Calculated properties

compound  space group  case  theory  result
Ba2InSbS5  No. 36  mobile holes (h⁺)  r2SCAN+SOC  600 K Seebeck coefficient when doped to 1e+18 carriers per cubic centimeter 643 uV/K; 600 K Seebeck coefficient when doped to 1e+19 carriers per cubic centimeter 445 uV/K; 600 K Seebeck coefficient when doped to 1e+20 carriers per cubic centimeter 251 uV/K; 600 K Seebeck coefficient when doped to 1e+21 carriers per cubic centimeter 73 uV/K
Rb3Au7  No. 65  mobile holes (h⁺)  HSE06+SOC  300 K Seebeck coefficient when doped to 1e+18 carriers per cubic centimeter -2 uV/K; 300 K Seebeck coefficient when doped to 1e+19 carriers per cubic centimeter -2 uV/K; 300 K Seebeck coefficient when doped to 1e+20 carriers per cubic centimeter -2 uV/K; 300 K Seebeck coefficient when doped to 1e+21 carriers per cubic centimeter -2 uV/K
Ge2OF4  No. 9  -  r²SCAN  RI for light linearly polarised in the direction θ = 31° (from z), φ = 0° (from x) 1.525; RI for light linearly polarised in the direction θ = 59° (from z), φ = 180° (from x) 1.551; refractive index n_b (E ∥ b) 1.568
Au2SeS  No. 8  -  r2SCAN+rVV10 and r2SCAN  peak electromechanical coupling k² of the shear thickness mode 1.5 %; max. e31,f (clamped film) 0.17 C/m²; largest energy harvesting figure of merit e_31,f²/ε 0.28 GPa
As2S5  No. 43  -  r2SCAN+rVV10  minimum S–S interatomic distance 2.05 Å; As–S nearest-neighbor distance 2.27 Å
Mg2SnSiP4  I-4  -  r²SCAN  hole Fröhlich coupling constant 0.47; Frohlich parameter (electron) 0.36
BaBiAlS4  P21/m  -  r2SCAN+SOC  intrinsic S(900 K) along the σ_max axis 619 uV/K; thermopower S at 900 K (undoped, direction of second-highest electrical conductivity) 147 uV/K; S (undoped, third-best conducting axis, 900 K) -167 uV/K
GaAsO3  No. 8  -  r²SCAN  NLO coefficient d_powder 3.30 pm/V; largest nonlinear optical coefficient d with fundamental and second harmonic polarised in the same direction 5.03 pm/V; Miller's rule coefficient Δ 0.146 pm/V